Q: What does HSE06 give for a regular As–As bond carrying 2 additional F atoms, near the Al<sub>2</sub>O<sub>3</sub>/As-terminated In<sub>0.5</sub>Ga<sub>0.5</sub>As(001) interface (1.2 Å into the In0.5Ga0.5As from interface 1, the upper As-terminated (001) face of In0.5Ga0.5As against Al2O3) (remark: one site in one model; shallow levels aren't counted; the passivant doesn't stay bonded at the defect; the defect moves or rebonds away from this site; includes a wider rearrangement of the stack)?
A: The stable charge across the gap of In0.5Ga0.5As is 0.00 e.